Computed values

| compound | symmetry | case | theory | remark | result |
|---|---|---|---|---|---|
| Ga3Co2RhZr3(10-10) | P-62m | 6.0 Å slab | HSEsol | - | calculated energy band gap 0.00 eV |
| Ti2Ag2Sc2Se7S | Cm | - | HSE06 | doubtful: it includes the strain energy of another functional's geometry | formation energy -1.29 eV/atom |
| Ta3Zr2C5 | I4/mmm | neutral vacancy on the Ta sublattice (VTa) (site 2 of 2), 50-site supercell | PBEsol | - | DOS within ~0.4 eV of EF 0.251 states/eV per atom |
| Al2PtRhFe2Ti2 | P-4m2 | Ru-for-Rh substitution (RuRh), 1 out of 4 | PBEsol | - | lattice parameter a 4.193 angstrom; cell length c 5.964 angstrom; average of the 8 shortest interatomic distances from the doping site 2.545 angstrom; atomic volume change ΔΩ/Ω0 -0.205 % |
| NiIr2La2(100) | Immm | 6.4 Å slab | MACE-MPA-0 (machine-learned potential) | - | surface energy per unit area 1.20 J/m^2 |
| RhSnTe | P21/c | (001) surface, 12.0 Å film | HISS+SOC | - | vacuum work function 4.57 eV |
| Sn3MoHfSe10 | Cm | - | vdW-DF-cx | doubtful: it includes the strain energy of another functional's geometry | formation energy -0.53 eV/atom |
| indium monoselenide | - | slab model of the (001) surface, about 9 Å thick, with gallium in place of the outermost indium | r²SCAN | - | vacuum work function 4.43 eV |
| HgCd2Mg2SeTe4 | C2 | - | PET-OMat-S+D3(BJ) (machine-learned potential) | - | bulk modulus K 41 GPa |
| Y2Au4ZnGa3 | C222 | - | r²SCAN | - | lattice parameter a 6.085 angstrom; lattice constant b 6.115 angstrom; cell length c 10.49 angstrom |
| Nb3TaSe8 | P-3m1 | - | vdW-DF-cx | doubtful: it includes the strain energy of another functional's geometry | ΔE_mix vs. P-3m1 TaSe2 and P-3m1 NbSe2 -0.737 meV/atom |
| Cu2HgSiSTe3 | Cm | Ga substituting for Hg, 1 in 4 | r²SCAN | - | lattice parameter a 8.511 angstrom; lattice constant b 8.486 angstrom; cell length c 7.012 angstrom; average of the 4 shortest interatomic distances from the doping site 2.729 angstrom; atomic volume change ΔΩ/Ω0 -0.429 % |
| FeZn | P4/mmm | (110) surface, 7.1 Å film | HSE06 | doubtful: it includes the strain energy of another functional's geometry | surface energy per unit area 1.59 J/m^2 |
| ZnCd7Se5Te3 | P3m1 | neutral vacancy on the Cd sublattice (VCd) (site 5 of 7), 48-atom cell, μi = μi(pure element) | PBEsol | - | formation energy E_f 2.72 eV |
| Pb7S5Se2 | P-1 | neutral Pb self-interstitial (Pb_i), 28-atom cell, μi = μi(pure element) | HSE06 | doubtful: it includes the strain energy of another functional's geometry | formation energy E_f 2.67 eV |
| Al4CuPdCa2 | Amm2 | - | PBEsol | without LO-TO splitting | highest Γ-point phonon frequency 326 1/cm |